a-Si₃N₄ with an areal density of 4.3 per nm² for NH₂ and 4.3 per nm² for NH, MoF6 adsorbed on a full inhibitor layer of acetic acid (bound by AcOH + NH2* → C2H3O2* + NH3; 4.3 per nm²), less one molecule per cell,, surface cell area 1.16 nm², p = 10 Pa by transition-state theory on r²SCAN+rVV10 (remark: not checked against measurements; one patch of a glass that a learned potential made; the slab has a lower form; with estimated vibrations) => log₁₀ of the equilibrium fractional surface coverage of the undissociated molecule at 400 °C, reactions excluded -6.5
amorphous SiO₂ surface with an OH density of 4.1 nm⁻², AlCl3 adsorbed, surface cell area 1.45 nm², p = 10 Pa by transition-state theory on HSE06-D3(BJ)//r²SCAN+rVV10 (remark: not checked against measurements; one patch of a glass that a learned potential made; the reference surface relaxed to a lower form; the slab has a lower form) => log₁₀ of the equilibrium fractional surface coverage of the undissociated molecule at 250 °C, reactions excluded 0.0
amorphous HfO₂ surface with an OH density of 6.7 nm⁻², HfCl4 adsorbed on a full inhibitor layer of ethanethiol (bound by EtSH + OH* → C2H5S* + H2O; 3.3 per nm²), less one molecule per cell,, surface cell area 1.19 nm², p = 10 Pa by transition-state theory on HSE06-D3(BJ)//r²SCAN+rVV10 (remark: not checked against measurements; one patch of a glass that a learned potential made; with estimated vibrations) => log₁₀ of the equilibrium fractional surface coverage of the undissociated molecule at 250 °C, reactions excluded 0.0
bare copper(111), trichloro(cyclopentadienyl)hafnium adsorbed on a full inhibitor layer of aniline (bound by aniline → C6H6N* + ½ H2; 5.4 per nm²), surface cell area 1.48 nm², p = 10 Pa by transition-state theory on optB88-vdW//r²SCAN+rVV10 (remark: not checked against measurements; with estimated vibrations) => log₁₀ of the equilibrium fractional surface coverage of the undissociated molecule at 250 °C, reactions excluded -9.0
bare tungsten(110), trichloro(cyclopentadienyl)hafnium adsorbed on a full inhibitor layer of (dimethylamino)trimethylsilane (bound by SiMe3(NMe2) → SiC5H14N* + ½ H2; 2.0 per nm²), less one molecule per cell,, surface cell area 1.48 nm², p = 10 Pa by transition-state theory on rev-vdW-DF2//r²SCAN+rVV10 (remark: not checked against measurements; with estimated vibrations) => log₁₀ of the equilibrium fractional surface coverage of the undissociated molecule at 250 °C, reactions excluded 0.0
amorphous Al₂O₃ surface with an OH density of 7.2 nm⁻², Mo(CO)6 adsorbed on a full inhibitor layer of iodoethane (bound by EtI + H* → C2H5* + HI; 4.5 per nm²), surface cell area 1.11 nm², p = 10 Pa by transition-state theory on HSE06-D3(BJ)//r²SCAN+rVV10 (remark: not checked against measurements; one patch of a glass that a learned potential made; the slab has a lower form; with estimated vibrations) => log₁₀ of the equilibrium fractional surface coverage of the undissociated molecule at 250 °C, reactions excluded -7.0
amorphous Ta₂O₅ surface with an OH density of 4.7 nm⁻², trichloro(cyclopentadienyl)hafnium adsorbed, surface cell area 1.27 nm², p = 10 Pa by transition-state theory on optB88-vdW//r²SCAN+rVV10 (remark: not checked against measurements; includes a surface proton's move; one patch of a glass that a learned potential made; the slab has a lower form) => log₁₀ of the equilibrium fractional surface coverage of the undissociated molecule at 250 °C, reactions excluded 0.0
amorphous WO3 with 4.1 OH per nm² (a model of tungsten's native oxide), bis(acetylacetonato)dicarbonylruthenium adsorbed, 1.46 nm² cell, gas at 10 Pa by transition-state theory on optB88-vdW//r²SCAN+rVV10 (remark: not checked against measurements; one patch of a glass that a learned potential made) => log₁₀ of the equilibrium fractional surface coverage of the undissociated molecule at 250 °C, reactions excluded -2.8
bare ruthenium(0001), bis(ethylcyclopentadienyl)ruthenium adsorbed on a full inhibitor layer of 1,2,4-triazole (bound by triazole → C2H3N3*; 3.8 per nm²), less one molecule per cell,, surface cell area 1.57 nm², p = 10 Pa by transition-state theory on optB88-vdW//r²SCAN+rVV10 (remark: not checked against measurements; with estimated vibrations) => log₁₀ of the equilibrium fractional surface coverage of the undissociated molecule at 250 °C, reactions excluded -3.6
amorphous MoO3 with 4.1 OH per nm² (a model of molybdenum's native oxide), 3-hexyne adsorbed, 1.46 nm² cell, gas at 10 Pa by transition-state theory on rev-vdW-DF2//r²SCAN+rVV10 (remark: not checked against measurements; one patch of a glass that a learned potential made) => log₁₀ of the equilibrium fractional surface coverage of the undissociated molecule at 250 °C, reactions excluded -8.6
bare Mo(110), RuO4 adsorbed, 1.12 nm² cell, gas at 10 Pa by transition-state theory on rev-vdW-DF2//r²SCAN+rVV10 (remark: this method missed its lab check on desorption) => log₁₀ of the equilibrium fractional surface coverage of the undissociated molecule at 250 °C, reactions excluded 0.0
bare Pt(111), tetrakis(dimethylamido)hafnium adsorbed on a full inhibitor layer of bis(dimethylamino)dimethylsilane (bound by SiMe2(NMe2)2 → SiC6H17N2* + ½ H2; 1.2 per nm²), 1.67 nm² cell, gas at 10 Pa by transition-state theory on r²SCAN+rVV10 (remark: not checked against measurements; with estimated vibrations) => log₁₀ of the equilibrium fractional surface coverage of the undissociated molecule at 250 °C, reactions excluded -2.9